formula & symmetry & system & theory & remark & result & experimental value \\
\hline
Re3Se5Te & - & nanosheet & r2SCAN meta-GGA & - & density of states within about 0.2 eV of the Fermi energy 0.358 states/eV per atom & - \\
O5Te2Zn & Pbcn & - & DFT (PBEsol) & - & calculated direct band gap 2.301 eV & - \\
cubic Cl6K2Te & - & P = 1 GPa & DFT (PBE) & - & effective mass of electrons 0.55 m₀ & - \\
CGe3 & Cm & - & HSE03 & - & calculated band-gap energy 0.0 eV & - \\
Ba2HfO4 & I4/mmm & - & PBE0@PBE & - & calculated direct band gap 6.000 eV & - \\
BiK2O6Sb & R3 & (10-10) in-plane biaxial strain of -3% & DFT (PBE) & - & length of lattice vector c 18.00 Å; crystal density 5.124 g cm⁻³; avg. NN distance rNN 2.152 Å; shortest Bi–neighbor distance in the first coordination shell 2.123 Å; distance from Bi to its farthest first-shell neighbor 2.174 Å; out-of-plane strain normal to (10-10) 2.131 % & - \\
S4SnTi & - & nanosheet, biaxially strained in plane by +1% & HSE06 hybrid DFT & - & EA 6.2 eV & - \\
ClCsO3 & R3m & keeping the RbO3Cl lattice & HSE06 hybrid DFT & - & calculated band-gap energy 6.8 eV & - \\
Cd3Hg3SSe5 & P3m1 & - & PET-OMAD-S (machine-learned potential) & without LO-TO splitting & ω_max(Γ) 252 cm⁻¹ & - \\
CNZr2 & R-3m & keeping the Zr2NO lattice & DFT (PBEsol) & - & avg. NN distance rNN 2.276 Å; mean distance d_avg of the 6 nearest atoms from the C site 2.274 Å & - \\
body-centered cubic Ru & - & - & DFT (PBEsol) & doubtful: the cell is unstable against strain in DFT & elastic stiffness constant C11 63.08 GPa; elastic stiffness constant C12 441.1 GPa; elastic stiffness constant C44 198.2 GPa & - \\
Sn2GeSi & P3m1 & at 3 GPa & GFN1-xTB (tight binding) & without LO-TO splitting & ω_max(Γ) 376 cm⁻¹ & - \\
HfO8Si2Zr & Pmm2 & keeping the HfZrTi2O8 lattice & DFT-LDA & doubtful & hole conductivity effective mass (directional harmonic mean) 1.753 m₀ & - \\
N2SnZn & P-6m2 & [1-100] axis strained uniaxially by -1% & DFT (PBEsol) & - & a 3.608 Å; length of lattice vector c 4.494 Å; crystal density 6.897 g cm⁻³; avg. NN distance rNN 2.089 Å; shortest Zn–neighbor distance in the first coordination shell 2.089 Å; distance from Zn to its farthest first-shell neighbor 2.247 Å & - \\
ZrSiO4 & Cmmm & - & r2SCAN meta-GGA & - & effective mass of electrons 0.62 m₀ & - \\
AlGaLu2O6 & R3 & - & r2SCAN meta-GGA & - & hole conductivity effective mass (directional harmonic mean) 1.908 m₀ & - \\
1T-Se2Sn & P-3m1 & +3% [1-100] uniaxial strain, lateral dimensions fixed & SevenNet-0+D3(BJ) (machine-learned potential) & without LO-TO splitting & ω_max(Γ) 188 cm⁻¹ & - \\
PbCdTe2 & P-6m2 & at 4.5 GPa & rev-vdW-DF2 & - & a 4.034 Å; crystal density 7.175 g cm⁻³; avg. NN distance rNN 2.815 Å; shortest Te–neighbor distance in the first coordination shell 2.760 Å; distance from Te to its farthest first-shell neighbor 2.980 Å; relative volume change -20.26 % & - \\
Co3FeMnNi3 & P4mm & - & WC & - & net magnetization 1.6 μB per atom & - \\
C11b Ni2Ta & - & P = 9 GPa & DFT (PBEsol) & - & calculated band-gap energy 0.0 eV & - \\
HfSi & Cmmm & on the lattice of TiSi & DFT (PBEsol) & doubtful & density of states within about 0.2 eV of the Fermi energy 0.324 states/eV per atom & - \\
ZrPt2Se6 & P-3m1 & - & DFT (PBEsol) & - & density of states within about 0.2 eV of the Fermi energy 0.156 states/eV per atom & - \\
O5SbTa & Amm2 & - & DFT (PBE) & - & total-energy difference E − E(ordered Pmma) -6.079 meV/atom & - \\
Al5PSb4 & R3m & - & DFT (PBE) & doubtful: the gap is so narrow that the bands may be inverted & effective mass of electrons 0.12 m₀ & - \\
MoO6Re & P4/mbm & - & revTPSS & - & density of states within about 0.4 eV of the Fermi energy 0.155 states/eV per atom & - \\
NiSi2 & Fm-3m & [001] axis strained uniaxially by -3% & PET-OMAD-S (machine-learned potential) & without LO-TO splitting & ω_max(Γ) 356 cm⁻¹ & - \\
BiO4P & Cmcm & P = 12 GPa & DFT (PBEsol) & - & a 6.779 Å; cell length b 6.147 Å; length of lattice vector c 6.931 Å; crystal density 6.991 g cm⁻³; avg. NN distance rNN 1.663 Å; shortest P–neighbor distance in the first coordination shell 1.536 Å & BiO4P (P21/m) at ambient pressure: density 6.323 g/cm³ \\
Fe3La4Sb8 & P-4m2 & - & DFT (PBE) & - & average volume per atom 27 Å^3/atom & - \\
Sn3Se2Te & Immm & - & WC & - & ΔEf -0.4 eV per atom & - \\
Cu4S2TeSe & P-6m2 & - & r2SCAN meta-GGA & - & density of states within about 0.2 eV of the Fermi energy 0.684 states/eV per atom & - \\
C2CuFe7 & P4/mmm & (001) in-plane biaxial strain of -1.5% & DFT (PBE) & - & net magnetization 1.3 μB per atom & - \\
AlInPSb & P3m1 & - & r2SCAN meta-GGA & - & a 4.217 Å; length of lattice vector c 7.079 Å; crystal density 4.486 g cm⁻³; avg. NN distance rNN 2.563 Å; shortest Al–neighbor distance in the first coordination shell 2.517 Å; distance from Al to its farthest first-shell neighbor 2.658 Å & - \\